Simulation summary

compound  space group  case  method  remark  result
amorphous indium-zinc oxide (1:1 In:Zn)  -  Zn atom (bonded to 4 O at 1.93 to 2.07 Å), quenched, defect-free, sample ID 3  r2SCAN meta-GGA  such values missed their lab check; a learned potential made the glass  ⁶⁷Zn quadrupole coupling constant (C_Q) 15.4 MHz; quadrupolar asymmetry parameter ηQ 0.86
amorphous oxide with a metal composition of In:Ga:Zn = 1:3:2  -  Zn atom (bonded to 5 O; 3.66 Å from the defect) at interstitial H (charge -1; as a hydroxyl; nearest metals Ga at 2.4 Å, Zn at 2.5 Å, In at 3.1 Å, Ga at 3.4 Å and Zn at 3.7 Å)  LAK on r2SCAN geometries  such values missed their lab check; a learned potential made the glass; it may ionize in a larger cell; metals trap two of the electrons, and in HSE06 such forms are almost never as stable as charge +1  ⁶⁷Zn quadrupole coupling constant (C_Q) -14.0 MHz
the reaction Al(CH3CH(CH2)CH3)(acac)* → Al(acac)* + CH3CH(CH2)CH3* on Al/Ir-terminated IrAl(110)  -  acac: acetylacetonate  harmonic transition-state theory on optB88-vdW//rev-vdW-DF2  the same calculation in rev-vdW-DF2 missed its lab check on barriers  log10 kf(200 °C) in s⁻¹ 4.1; log10 kf(300 °C) in s⁻¹ 6.0; log10 kf(400 °C) in s⁻¹ 7.4; log10 of the reverse reaction rate per site in s⁻¹ at unit coverages and 300 °C 5.3
polar Pca2₁ ZrO2 with cation-site fractions of 3.12% Y and 3.12% Ta  -  zero stress, single Zr30YTaO64 SQS, homogeneous polarization switching via Pbcm, O ions crossing the cation planes  HSE06 on r2SCAN+rVV10 geometries  not checked against measurements  ferroelectric switching barrier 164.0 meV per formula unit
Si-terminated fluorite CoSi2(111) / one sheet of graphene / Si-terminated fluorite CoSi2(111) junction  -  listed from the bottom up, matched at 3:7:3 surface cells, each crystal's close-packed rows turned from the last one's by 11° then 11°, the two leads aligned, taking the sheet's zigzag rows  LAK + Landauer transport  the same calculation in r2SCAN missed its lab check on sharp joins of pure metals; an idealized interface  specific resistance 30.8 fΩ m²; R̄ 96.2 %; Landauer conductance per unit area 0.03121 ×10¹⁵ S/m²
Ga adatom on free-standing monolayer GaSe  -  -  r2SCAN+rVV10  not checked against measurements  E^f[X^0] with μ_Ga fixed at bulk elemental Ga 2.22 eV; formation energy at q = 0 under gallium-rich conditions 2.22 eV; formation energy at q = 0 under selenium-rich conditions 3.48 eV
monoclinic ZrO2  P21/c  Ru on Zr's site, net spin 3 μB at charge +1 and 2 μB at charge 0  DD-r2SCAN  the host also self-traps holes; such barriers missed their lab check, and real ones can be far lower  classical h⁺ capture barrier (CCD curve crossing, q_initial = 0) 0.76 eV; Marcus barrier for valence-band hole capture by the 0 charge state 0.60 eV
amorphous Al2O3 film on amorphous InGaZn4O7  -  O atom (bonded to 1 H at 0.97 Å and 2 Al at 1.83 to 1.91 Å; bonded to the added H; 2.6 Å into the amorphous Al2O3 from the interface) at an O vacancy with added 2 H (charge +2; 1.2 Å into the amorphous Al2O3 from the interface) in a stack  PBEsol ΔSCF on HSE06 geometries  atoms' shifts narrowly missed their lab check; one small model of the interface; includes a wider rearrangement of the stack; includes this model's interface dipole  oxygen 1s binding energy minus its average over the interior of the amorphous InGaZn4O7 lacking the defect 2.32 eV; initial-state term of the O 1s XPS chemical shift, measured from the mean peak position within the amorphous InGaZn4O7 layer of the model without the defect 0.63 eV; total minus initial-state O 1s BE shift, both measured from the mean line inside the amorphous InGaZn4O7 with the defect absent 1.69 eV
a-SiO2 surface at a coverage of 4.1 OH/nm²  -  band of the antisymmetric C-H stretch of CH3 bonded to N (the highest in wavenumber of 3 such; one mode per cell) at the reacting site after the step O-H* + O-Hf(C5H5)(NMe2)2* → (O)2Hf(C5H5)(NMe2)* + HNMe2 (earlier: HfCp(NMe2)3 binds at O-H and loses NMe2 as HNMe2), simulation cell of 1.5 nm²  DFT (PBEsol)  one small patch, and a learned potential made the glass; the product may have lower forms  average length of the stretching bonds 1.102 angstrom
scission of CH3CCH* into CH3CC* and H* on the (100) face of the δ phase of Ni2Si terminated by Ni (axes b < a < c)  -  -  r2SCAN+rVV10//rev-vdW-DF2  not checked against measurements  ΔrE for separately adsorbed species 0.47 eV
pristine Mo(110)  -  reaction BuCCH → C6H9* + H* (by C-H scission; BuCCH = 1-hexyne), in-plane cell area 1.12 nm², pressure of the gas 10 Pa  transition-state theory on r2SCAN+rVV10  this method missed its lab check on sticking probabilities  Ea(from adsorbed state, 250 °C) in the Arrhenius rate law 0.99 eV; log10 of the frequency factor for reaction of the adsorbed molecule in s⁻¹ at 250 °C 13.4; log10(k/s⁻¹) from the adsorbed state at 250 °C 3.9; log10 of the reverse rate constant in s⁻¹ at 250 °C 2.3; base-10 logarithm of the reactive sticking coefficient, 250 °C 0.0
4H-silicon carbide  -  pair made of a Si-site vacancy and a C-site vacancy, 4H polytype, charge -1, spin 1/2, on the quasi-cubic site of C and the quasi-cubic site of Si, about Cs symmetry, nucleus: C with 4 Si at 1.88 to 1.90 Å, 2.93 Å from the atom with the most spin, mean of 2 alike  HSE06 hybrid DFT  -  ¹³C hyperfine tensor eigenvalue with the smallest absolute value 10.2 MHz; intermediate-magnitude principal value of the ¹³C hyperfine tensor 10.3 MHz; A(¹³C) principal value (largest in magnitude) 23.3 MHz; core spin-polarisation contribution to the ¹³C Fermi contact term -4.40 MHz